First-principles data

We ran r2SCAN meta-GGA on K2PF5 (I4mm) and found that its atomic volume is 16.2 Å^3/atom.

We ran HSEsol+SOC on InAl<sub>4</sub>SbAs<sub>4</sub> (R3m, No. 160) (+1% isotropic strain within the (11-20) plane) and found that its calculated bandgap is 1.06 eV.

We ran HSE06 hybrid DFT on SrHg2In2 (I4/mmm) (on the lattice of SrHg2Al2) and found that its calculated bandgap is 0.00 eV.

We ran HSE06 hybrid DFT on K<sub>5</sub>CuO<sub>2</sub>Te (P4/mmm, No. 123) and found that its calculated bandgap is 2.53 eV.

When MgBeSi<sub>2</sub>P<sub>4</sub> (I-4, No. 82) is calculated with PET-OMAD-S (machine-learned potential), the atomic volume is 18.6 Å^3/atom.

When Ba2SeH2 (P-3m1) is calculated with WC, the directional harmonic mean hole mass ⟨1/m<sub>h</sub>*⟩⁻¹ is 0.644 m_0.

We ran r2SCAN meta-GGA on Hf2Ti2CN (Cmmm) and found that its electronic density of states near the Fermi level (within about 0.2 eV) is 0.481 states/eV per atom, its intraband plasma frequency ω<sub>p</sub> (isotropic average) is 3.848 eV and its orientation-averaged ρλ product is 14.17 10⁻¹⁶ Ω m².

When WMoPt4 (P4/mmm) is calculated with EAM (force field), the bulk elastic modulus is 198 GPa.